Calculated properties

Compound  Symmetry  Method  Result
hexagonal NbSe2  No. 194  r2SCAN+rVV10  N(EF) 0.49 per eV per atom
Ti2MoNi  P4/mmm  r²SCAN  absorptive part of the interband relative permittivity at 3 eV 19; absorptive part of the interband relative permittivity at 5 eV 13